Simulation summary

Formula; Case; Method; Remark; Minimum Br–host separation [Å]; Number of nearest neighbors of Br
excess bromine atom in a-Ta₂N; average over structural models, each at its lowest-energy site; r²SCAN; "a most stable site has a host atom moved to another place, and a lower one may have been missed; a learned potential made the glass"; 2.58; 7